First-principles data

| crystal | space group | case | theory | bulk modulus B$_{0}$ [GPa] |
|---|---|---|---|---|
| Mo$_{4}$W$_{5}$ | P$\bar{3}$m1 | cell parameters taken from Ta$_{4}$W$_{5}$ | DFT-r2SCAN | 235 |
| Mo$_{8}$Cr | I4/mmm | - | MACE-MPA-0 (machine-learned potential) | 300 |
| NaLi$_{2}$YP$_{2}$ | P$\bar{3}$m1 | cell parameters taken from NaLi$_{2}$AcP$_{2}$ | MACE-MPA-0 (machine-learned potential) | 21 |
| VRh$_{7}$ | P$\bar{6}$m2 | - | DFT-r2SCAN | 280 |
| scandium oxide chloride (ScOCl) | Pmmn | - | r2SCAN+D3(BJ) | 41 |
| Hf$_{2}$RhZn$_{3}$ | P4mm | - | PET-MAD-S 1.6 (machine-learned potential) | 114 |
| WNi$_{8}$ | I4/mmm | - | DFT-r2SCAN | 245 |
| CsSbTe2 | R3m | - | PET-OMat-S (machine-learned potential) | 22 |